Simulation summary

When the reaction AsH3(g) + H* → AsH2* + H2(g) (exchange with a surface group; the two bonds swap partners) at a surface Si atom that is rebonded to a step on stepped H-covered Si(001)-(2×1) with SB steps of the rebonded type (4.73 nm² cell) is calculated with RPBE//r2SCAN+rVV10 (remark: not checked against measurements), the adsorption energy before reaction (negative if bound) is 0.14 eV, the overall reaction energy, from separated reactants to separated products is -0.18 eV, the pre-desorption reaction energy, from separated reactants to adsorbed products is -0.12 eV and the desorption energy of the gaseous product is -0.07 eV.
When a N atom occupying an O lattice site in beta-Ga₂O₃ (C2/m, monoclinic) (charge -1, on the O site with 4 Ga at 1.87 to 2.07 Å, atom: Ga with 1 N at 1.85 Å and 3 O at 1.87 Å, 1.8 Å from the defect) is calculated with PBEsol ΔSCF on r2SCAN geometries (remark: such values missed their lab check, which had only other elements), the Ga 2p core-level shift relative to the same site in the perfect crystal is -0.84 eV and the ΔEB(Ga 2p) relative to the perfect-crystal Ga site average is -0.77 eV.
When an O atom (bonded to 2 In, 1 Ga and 1 Zn at 1.88 to 2.45 Å) in reduced-density amorphous InGaZnO₄ (ρ = 4.75 g cm⁻³) (defect-free, quenched sample 6) is calculated with HSE06 on r2SCAN geometries (remark: such values missed their lab check; a learned potential made the glass), the ¹⁷O quadrupolar coupling constant C_Q is -4.49 MHz.
When the dissociation of adsorbed Ti(NH₂)Br into adsorbed Ti(NH)Br and H on the N/Ti-terminated TiN(100) surface is calculated with rev-vdW-DF2 (remark: the barrier may be too low, as DFT didn't follow the whole path), the transition-state N–H bond length for the bond being broken is 1.42 Å, the abs(ν_imag) at the TS, rigid slab is 1225 1/cm, the net Bader charge of the adsorbate at the transition state is -0.24 e and the ΔZPE‡ (forward) is -0.15 eV.
When scission of SiClI₃* into SiI₃* and Cl* on the (011) face of PtSi terminated by Si (axes b < a < c) is calculated with harmonic transition-state theory on r2SCAN+rVV10//rev-vdW-DF2 (remark: the same calculation in rev-vdW-DF2 missed its lab check on barriers; a pose with a barely broken bond is lower; the path may rise further; it probably has a faster way to split; only an estimate, as no saddle converged), the log10 k_fwd (s⁻¹) at 200 °C is 12.5, the log10 k_fwd (s⁻¹) at 300 °C is 12.6, the log10 k_fwd (s⁻¹) at 400 °C is 12.6 and the log10 of the backward rate constant in site⁻¹ s⁻¹ at 300 °C and unit coverages is -3.7.
We ran transition-state theory on CCSD(T)//PBE0-D3(BJ) on the gas-phase reaction PEt3 + NH3 → PEt2(NH2) + C2H6 (remark: not checked against measurements; the barrier from the reactants' complex may be much higher) and found that its log10 of the pseudo-first-order rate constant in s⁻¹ at 100 Pa of co-reactant and 200 °C is -30.1, its log10 of the pseudo-first-order rate constant in s⁻¹ at 100 Pa of co-reactant and 300 °C is -24.4 and its log10 of the pseudo-first-order rate constant in s⁻¹ at 100 Pa of co-reactant and 400 °C is -20.3.
We ran r2SCAN+rVV10 on free-standing α-Al₂O₃ in the corundum structure (R3̄c, (101̄0) slab, thickness = 12 cation layers) (indexed on a 4.8 × 4.8 × 13.0 Å cell, with 6 H2O taken up on each face per 62 Å² cell) (remark: this method missed its lab check) and found that its surface energy (mean of both faces, relative to the crystal and free H2O at 0 K) is -0.33 J/m² and its E_ads per H₂O on the clean slab (negative if exothermic) is -1.911 eV.
We ran rev-vdW-DF2 on the reaction TaH3(Cp)* → TaH2(Cp)* + H* on Si-terminated TaSi2(10-12) (remark: this method puts whole depositions too far uphill; the surface itself rearranges) and found that its ΔE_rxn (species adsorbed separately) is -0.61 eV.
When the etch step (*N)2(*NH)Si(OH) + H2O(g) → (*N)(*NH)Si(OH)2 + *NH (H2O breaking the Si-N back bond (to *N)) on β-phase Si₃N₄ (0001) surface functionalized with OH at 6.0 groups/nm² and NH at 6.0 groups/nm² (1.50 nm² cell) is calculated with r2SCAN+rVV10 (remark: one edge is a state of the slab's back; the surface is metastable, as it has a lower form), the vacuum-aligned HOMO level of the starting slab is -6.62 eV and the position of the slab's lowest empty level prior to reaction, with the vacuum level set to zero is -1.99 eV.
We ran r2SCAN+rVV10 on AlCl3 adsorbed on graphite(0001) (coverage 0.77 per nm², intact) and found that its surface distortion energy is 0.02 eV, its deformation energy of the adsorbate is 0.11 eV, its E_int between the deformed adsorbate and surface is -0.70 eV, its nonlocal dispersion contribution to the adsorption energy is -0.36 eV, its ΔZPVE upon adsorption is 0.01 eV and its highest normal-mode wavenumber of the adsorbate in the harmonic approximation is 598 1/cm.
When a Ga atom (bonded to 4 O; to 5 O without the defect; 2.49 Å from the defect) at an O vacancy (charge 0; the missing O was bonded to 2 In, 1 Ga and 1 Zn; nearest metals Zn at 1.5 Å, In at 1.9 Å, Ga at 2.5 Å, In at 2.6 Å and Zn at 3.1 Å) in amorphous multicomponent oxide with In, Ga and Zn cations in a mole ratio of 2:1:2 is calculated with r2SCAN meta-GGA (remark: not checked against measurements; a learned potential made the glass; with the core hole its sign may differ), the initial-state Ga 1s binding energy relative to the average for gallium in the defect-free film is -0.02 eV and the Ga 1s binding energy shift without final-state effects, relative to the same atom in the absence of the defect is 0.13 eV.
We ran r2SCAN + dilute-defect thermodynamics on W on the Al site in WAl₅ (P6₃22, hexagonal) (the 2d Al site) (remark: not checked against measurements) and found that its effective E_f of the defect in stoichiometric material at low T is 1.86 eV.
When a Zn atom (bonded to 4 O at 1.90 to 2.04 Å) in amorphous In-Ga-Zn oxide (In:Ga:Zn = 1:1:2) (defect-free, quenched sample 2) is calculated with HSE06 on r2SCAN geometries (remark: such values missed their lab check; a learned potential made the glass; the sign means little, as η is near 1), the ⁶⁷Zn C_Q is -18.2 MHz.
We ran HSE06 on r2SCAN+rVV10 geometries on Si in place of Hf paired with a vacancy of O at the 180° domain wall on (010) in polar orthorhombic (Pca21) HfO2 (with the tetragonal pattern reversed and the polar layers in register, which is locally Pbca, charge 0, defect at (0, 0, 0) and (0.25, -0.25, -0.25) of the non-polar parent's cell, 3-fold O site, one defect per 53 Å² of wall, wall moving with oxygen crossing the cation plane) (remark: not checked against measurements; the defect partly reverses its neighbours; a lower path may be missing) and found that its Ea for the wall step through the defect, easier direction is 0.435 eV, its ΔE‡ of the domain-wall step through the defect, harder direction is 0.979 eV, its largest overall uphill energy for the domain wall to get past the defect, easier of the two directions is 1.714 eV and its ΔE_barrier for the DW to pass the defect, overall, harder direction is 1.723 eV.
We ran optB88-vdW//rev-vdW-DF2 on Al(C2H5)3 adsorbed on Al/Ni-terminated NiAl(110) precovered with 3.0 (Cp) per nm² (1.64 nm² cell) (remark: the same calculation in rev-vdW-DF2 missed its lab check on clean surfaces; the clean surface's cell may differ in width; it binds differently on the clean surface) and found that its ΔΔE_ads vs. clean surface (positive = weaker binding) is 0.13 eV.
We ran r2SCAN meta-GGA on an In atom (with a share of the trapped electrons; neighbours O at 2.21, 2.25, 2.33 and 2.35 Å; nearest metal Ga at 3.17 Å; 1.75 Å from the defect) at an O vacancy (charge 0; the missing O was bonded to 2 In and 1 Ga; nearest metals In at 1.8 Å, In at 2.3 Å, Ga at 2.6 Å, Ga at 3.0 Å and Ga at 3.3 Å) in amorphous multicomponent oxide with In, Ga and Zn cations in a mole ratio of 3:2:1 (remark: such values missed their lab check, which had only other elements; a learned potential made the glass; it may ionize in a larger cell) and found that its ¹¹⁵In C_Q is -178 MHz and its EFG asymmetry parameter η is 0.70.